With r²SCAN, we obtain for MoNi4Pd3 (I4/mmm, no. 139) a formation energy of 0.0 eV/atom.
With r²SCAN+rVV10, we obtain for NbNiSe3 (P21/m, no. 11) an elastic tensor component C44 of 13.1 GPa, an elastic tensor component C55 of 10.4 GPa, an elastic tensor component C66 of 30.4 GPa, an elastic tensor component C15 of 5.6 GPa, an elastic tensor component C25 of 4.2 GPa and an elastic tensor component C35 of -1.2 GPa.
Calculations on NbTe4I (P21/c) with r²SCAN+rVV10 yield a Bader volume averaged over Nb sites of 14.6 Å3, a Bader volume averaged over Te sites of 35.2 Å3 and a Bader volume averaged over I sites of 45.2 Å3.
With r²SCAN, we obtain for BaPt4B4 (I4/m, no. 87) a color coordinate L* of 77, an a* (CIELAB colour) of 0.00, a CIELAB b* of 1 and a CIE 1976 a,b chroma of 1.
With r²SCAN, we obtain for Ni5Pt6 (P2/m) a Bader volume averaged over Ni sites of 9.9 Å3 and a Bader volume averaged over Pt sites of 17.4 Å3.
Calculations on HfVF6 (C2/m) with r²SCAN+U yield a Curie–Weiss temperature of -11 K.
With r²SCAN, we obtain for Ca3Mg2Zn (Cmcm, no. 63) a Ca 3d partial density of states at the Fermi level per eV per Ca atom of 0.77 and a Zn 3d partial density of states at the Fermi level per eV per Zn atom of 0.005.
Calculations on C13H14O5 (P21, no. 4) with HSE06 yield a calculated band-gap energy of 5.3 eV.
Calculations on La3Ir2O (C2/c, no. 15) with r²SCAN yield a dNN(La–O) of 2.33 Å and a shortest Ir–Ir distance of 2.66 Å.
With r²SCAN, we obtain for Zr6Ru5Zn (Immm, no. 71) a dNN(Zr–Ru) of 2.82 Å and a dNN(Zr–Zn) of 2.85 Å.
With r²SCAN, we obtain for MnGe (P63/mmc, no. 194) a real part of the relative permittivity at 633 nm of 2.2 and an imaginary part of the dielectric function at 633 nm of 15.
With r²SCAN, we obtain for Sr4AlTaO8 (Cmmm) a hole mass along the a-axis of 0.91 m₀, a hole effective mass along [010] of 2.0 m₀ and a mh* along c of 8.2 m₀.